Sc2GeO5 (C2/c), (20-1) surface; r2SCAN+rVV10; surface energy: 1.29 J/m²
rhombohedral CaGa₂Sb₂O₇(011̄2) (R32); r²SCAN (remark: perhaps lowered by a distortion); surface energy: 0.72 J/m²
orthorhombic Ta-V compound Ta₅V(1 0 0) (Cmmm); r²SCAN; surface energy: 2.49 J/m²
monoclinic Ag₂HgSnSe₃S(1 1 0) (Cm); r2SCAN+rVV10; surface energy: 0.39 J/m²
rhombohedral Sc-V-Ni-Sn compound ScVNi₂Sn₂(011̄2) (R3m), non-spin-polarized; r²SCAN (remark: may be polar); surface energy: 1.68 J/m²
rhombohedral TiVO₃ (titanium vanadium oxide) (R3c), (0001) facet; r2SCAN+U (remark: may be polar); surface energy: 1.55 J/m²
hexagonal Dy-Ni-Zn compound DyNiZn(112̄0) (P6̄2m), non-spin-polarized; r²SCAN; surface energy: 1.40 J/m²
trigonal TlScMo₂O₈ (thallium scandium molybdenum oxide) (P3̄m1), (101̄2) facet; r2SCAN+rVV10; surface energy: 0.42 J/m²
orthorhombic Sb₃Te(1 1 1) (Cmcm); r2SCAN+rVV10 (remark: perhaps lowered by a distortion); surface energy: 0.36 J/m²
RePO5 (C2/c), (110) surface; r²SCAN; surface energy: 0.80 J/m²
orthorhombic Cu₂HgSiTe₂Se₂(1 0 0) (Fmm2); r2SCAN+rVV10; surface energy: 0.58 J/m²
rhombohedral CaCu₆Ge₂ (calcium copper germanide) (R3̄m), (101̄7) facet; r²SCAN; surface energy: 1.08 J/m²